Simulation summary

Task: estimate the HSE06 result for Mg on As's site in As2Se3 in C2/m (site 4i at 0.3 0 0.86) (remark: further charges may be stable).
Answer: transition level above valence band (+1/-1) 0.04 eV and transition level below conduction band (+1/-1) 0.97 eV

Task: estimate the HSE06 result for Ca on Er's site in Er2MgSe4 in Fd-3m (remark: further charges may be stable; 4f levels left out).
Answer: transition level above valence band (0/-1) 0.09 eV and transition level below conduction band (0/-1) 2.10 eV

Q: What does r²SCAN+rVV10 with HSE06 band edges give for selenium-site oxygen in Ba2P2Se6 in P2_1/c (site 4e at 0.15 0.2 0.96) (remark: further charges may be stable)?
A: The transition level above valence band (+1/0) is 0.16 eV and the transition level below conduction band (+1/0) is 2.97 eV.

Task: estimate the r²SCAN+rVV10 with HSE06 band edges result for a selenium vacancy in CuHg2AlSe4 in I-4 (remark: further charges may be stable).
Answer: transition level above valence band (+2/0) 0.16 eV and transition level below conduction band (+2/0) 0.71 eV